{"formula": "low-density a-InGaZnO4 (ρ = 4.75 g/cm³)", "case": "O atom (bonded to 2 Ga and 1 Zn at 1.83 to 2.03 Å), pristine structure from quench run 2", "xc": "r²SCAN with semicore states", "remark": "such values missed their lab check; a learned potential made the glass", "¹⁷O NMR quadrupolar coupling parameter C_Q [MHz]": 5.41}
{"formula": "one adsorbed gold atom on the (100) surface of Au", "xc": "RPBE", "remark": "the same calculation in r2SCAN+rVV10 missed its lab check on metal adatoms", "energy change on adsorbing an isolated atom on the surface (negative if bound) [eV]": -2.295}
{"formula": "reaction SiF2(NH3)(g) → SiF2(g) + NH3(g)", "xc": "B2GP-PLYP-D3(BJ)//ωB97X-D3(BJ)", "remark": "not checked against measurements", "energy required to break the bond at T = 0 K [eV]": 0.64}
{"formula": "RuCp2 adsorbed on α-cristobalite SiO2(101) with 4.9 F per nm²", "case": "coverage 0.61 per nm², intact", "xc": "r²SCAN+rVV10", "closest-contact distance between adsorbate H and surface Si atoms not bonded to each other [Å]": 3.00, "largest change in Ru-C bond length on adsorption [Å]": -0.012}